α-cristobalite SiO2(101) with a trimethylsiloxy grafting density of 2.4 nm⁻² and 2.4 OH groups per nm², band of the antisymmetric C-H stretch of CH3 bonded to Si (6 modes per cell) at the reacting site before the step O-H* + HfCl4 → O-HfCl3* + HCl, in-plane cell area of 1.6 nm²
functional: DFT (PBEsol)
remark: one of several forms of this termination
mean length of the bonds involved in the stretch: 1.103 Å

H-passivated Si(100)-2×1 surface made up of H–Si–Si–H dimers, band of the Si-H stretch of SiH bonded to three Si (the higher in wavenumber of 2 such; one mode per cell) at the reacting site after the step Si-H* + Hf(MeCp)2Me(OMe) → Si-Hf(MeCp)2(OMe)* + CH4, in-plane cell area of 1.2 nm²
functional: rev-vdW-DF2
remark: the product may have lower forms
mean length of the bonds involved in the stretch: 1.498 Å

β-Si3N4(0001) surface terminated with 6.0 NH2 and 6.0 NH per nm², band of the C-C stretch of CH2 bonded to C and Ru (mixed with the C-C stretch of CH3 bonded to C; the lower in wavenumber of 2 such; one mode per cell) at the reacting site after the step Ru(dmbd)(CO)3 → Ru(dmbd)(CO)2* + CO (dmbd = 2,3-dimethylbutadiene), in-plane cell area of 1.5 nm²
functional: rev-vdW-DF2
remark: the product may have lower forms
mean length of the bonds involved in the stretch: 1.449 Å

amorphous InGaZnO4 with 6.9 OH per nm², band of the Al-Cl stretch of Cl bonded to Al (one mode per cell) at the reacting site before the step O-AlCl2* + H2O → O-AlCl(OH)* + HCl (earlier: AlCl3 monomer binds at O-H and loses Cl as HCl), 1.2 nm² cell
functional: r2SCAN+rVV10
remark: one small patch, and a learned potential made the glass
mean length of the bonds involved in the stretch: 2.097 Å
longitudinal interatomic force constant (Cartesian IFC) of the bond: 14.0 eV/Å²
relative contribution of the named vibration to the band: 69 %